{"compound": "tetragonal Ag1 Pd1 Ti1", "space_group": "I4mm", "method": "r²SCAN", "unscreened Drude ħω_p [eV]": 3.67, "lowest of the three principal unscreened plasma energies [eV]": 3.26, "lowest volume plasmon energy E_p [eV]": 10.72, "interband absorption onset energy [eV]": 0.31, "total solar absorptance of an opaque surface [%]": 49, "visible light transmittance of a 10 nm film [%]": 27}
{"compound": "monoclinic F1 La2 N1 Se1", "space_group": "C2/m", "method": "r²SCAN", "B/G": 2.09, "longitudinal wave velocity [km/s]": 4.21, "transverse wave speed c_T [km/s]": 2.27, "average speed of sound [km/s]": 2.54, "Debye temperature (Θ_D) [K]": 269, "theoretical minimum κ_L [W/(m·K)]": 0.62}
{"compound": "orthorhombic Mo1 Ta1 Ti1", "space_group": "Cmcm", "method": "r²SCAN", "average Bader volume of Ti [Å^3]": 12.2, "average Bader volume of Ta [Å^3]": 18.0, "average Bader volume of Mo [Å^3]": 20.0}
{"compound": "MnNi2Rh5", "space_group": "I4/mmm", "method": "r²SCAN", "bulk modulus B_0 [GPa]": 224}
{"compound": "monoclinic Ag1 Cs1 P1 Se3", "space_group": "P2_1/c", "method": "r2SCAN+rVV10", "hydrostatic pressure coefficient of the energy gap [meV/GPa]": -19.4, "calculated V(dE_g/dV) [eV]": 0.37, "calculated hydrostatic deformation potential of the lowest direct gap (dE/d ln V) [eV]": -0.13, "incompressibility K [GPa]": 19.1}
{"compound": "orthorhombic Co1 La2 Mg4 Rh1", "space_group": "Amm2", "method": "r²SCAN", "logarithmic volume derivative of the magnetic moment": 1.19, "incompressibility K [GPa]": 50.6}
{"compound": "tetragonal Br7 Ca2 Cs2 K1", "space_group": "I4/mmm", "method": "r2SCAN+rVV10", "number of 5p electrons per cesium atom in filled states": 6.0, "barycentre of the filled part of the Cs 5p band referenced to the valence band edge E_v [eV]": -6.61, "number of 3p electrons per potassium atom in filled states": 6.0, "barycentre of the filled part of the K 3p band referenced to the valence band edge E_v [eV]": -12.55, "number of 4p electrons per bromine atom in filled states": 5.8, "barycentre of the filled part of the Br 4p band referenced to the valence band edge E_v [eV]": -1.03}
{"compound": "C13H15N5O2S", "space_group": "P-1", "method": "r2SCAN+rVV10 shifted to the HSE06 gap", "refractive index n at 49° from [010] (λ = 589 nm)": 1.53, "refractive index (589 nm, 44° from c)": 1.92, "n(589 nm) at 35° from the a axis": 2.06}
{"compound": "orthorhombic F2 S1 Si1", "space_group": "Pnna", "method": "r2SCAN+rVV10", "conduction-band effective mass [m₀]": 1.70}
{"compound": "Eu2GeS4", "space_group": "P21/m", "method": "r2SCAN shifted to the HSE06 gap", "n(0)": 2.36, "electronic part of the relative permittivity (ε_el)": 5.55, "refractive index at 589 nm": 2.69, "double refraction at long wavelengths": 0.159, "Δn(589 nm)": 0.313, "direct optical absorption onset E_onset at 1 μm⁻¹ [eV]": 1.99}
{"compound": "rhombohedral Br8 In5 Mn1", "space_group": "R3m", "method": "r2SCAN+U+rVV10 shifted to the HSE06 gap", "calculated absorption onset energy minus bandgap [eV]": 0.67, "direct optical absorption onset E_onset at 10 μm⁻¹ [eV]": 1.36, "direct contribution to the absorption coefficient at 589 nm [per μm]": 3.4, "ideal solar cell efficiency η (thickness L = 0.5 μm, direct absorption) [%]": 9.8}
{"compound": "orthorhombic Al1 Ge1 Sc1", "space_group": "Pnma", "method": "r²SCAN", "real dielectric function ε_1(633 nm)": 0.27, "ε_2 at 633 nm": 21}
{"compound": "trigonal Au4 In3 Y2", "space_group": "P-3m1", "method": "r²SCAN", "V/N [Å³/atom]": 21.7}
{"compound": "Na[B(OH)3][B3O3F2(OH)2]", "space_group": "P-1", "method": "r2SCAN + SOC", "valence-band spin-splitting energy [meV]": 0.00, "valence-band spin-splitting strength α_v [eV Å]": 0.00, "conduction-band spin splitting Δ_c [meV]": 0.00, "spin-splitting coefficient α_CB [eV Å]": 0.00}
{"compound": "orthorhombic Lu1 Mn1 Rb1 Te3", "space_group": "Cmcm", "method": "r2SCAN+rVV10", "energy above the convex hull [meV atom⁻¹]": 0.0, "cohesive energy (E_coh) [eV atom⁻¹]": 3.98, "ρ [g/cm3]": 5.80, "ΔE_f with SOC [eV atom⁻¹]": -1.243}
{"compound": "triclinic CsC4O3N2H4I", "space_group": "P-1", "method": "r2SCAN + SOC", "bandgap (r2SCAN, SOC included) [eV]": 2.85}